DFT results

Formula & Symmetry & System & Theory & Remark & Result \\
\hline
baddeleyite-type HfO$_2$ & - & Re substituting for Hf (Re$_\text{Hf}$), charge +3 & r²SCAN & such values missed their lab check & initial-state O 1s core-level binding energy shift relative to the pristine crystal for an atom 2.2 Å from the defect center (higher value of 2 inequivalent site types at that distance) 1.31 eV; initial-state O 1s core-level binding energy shift relative to the pristine crystal for an atom 3.6 Å from the defect center 0.54 eV; initial-state O 1s core-level binding energy shift relative to the pristine crystal for an atom 4.4 Å from the defect center 0.78 eV \\
monoclinic ZrO$_2$ & P2$_1$/c & pair made of Ta substituting for Zr and Si substituting for Zr (Ta$_\text{Zr}$–Si$_\text{Zr}$), charge -1 & r²SCAN & such values missed their lab check & initial-state O 1s BE shift vs. pristine bulk (one atom at 1.5 Å from the defect center, lower-valued of 2 distinct environments there) -0.42 eV; initial-state O 1s core-level binding energy shift relative to the pristine crystal for an atom 1.5 Å from the defect center (higher value of 2 inequivalent site types at that distance) -0.16 eV; initial-state O 1s core-level binding energy shift relative to the pristine crystal for an atom 2.2 Å from the defect center 0.15 eV; initial-state O 1s core-level binding energy shift relative to the pristine crystal for an atom 2.7 Å from the defect center -0.02 eV; initial-state O 1s core-level binding energy shift relative to the pristine crystal for an atom 2.9 Å from the defect center 0.03 eV; initial-state O 1s core-level binding energy shift relative to the pristine crystal for an atom 3.0 Å from the defect center -0.01 eV \\
HfZrO4 & Pc & La on Zr's site next to Ti on Hf's site, polar orthorhombic phase, Hf and Zr in alternate (001) planes, charge -1 & r²SCAN & such values missed their lab check & initial-state O 1s core-level binding energy shift relative to the pristine crystal for an atom 0.9 Å from the defect center -0.12 eV; initial-state O 1s core-level binding energy shift relative to the pristine crystal for an atom 2.1 Å from the defect center 0.23 eV; initial-state O 1s core-level binding energy shift relative to the pristine crystal for an atom 2.2 Å from the defect center -0.35 eV; initial-state O 1s core-level binding energy shift relative to the pristine crystal for an atom 2.6 Å from the defect center -0.22 eV; initial-state O 1s core-level binding energy shift relative to the pristine crystal for an atom 2.7 Å from the defect center -0.11 eV; initial-state O 1s core-level binding energy shift relative to the pristine crystal for an atom 2.9 Å from the defect center -0.25 eV \\